First-principles data

compound & space group & case & method & computed E_gap [eV] \\
\hline
Ag2PbO2 & C2/c & +1.2% biaxial strain in the (010) plane & DD-PBE0 & 2.27 \\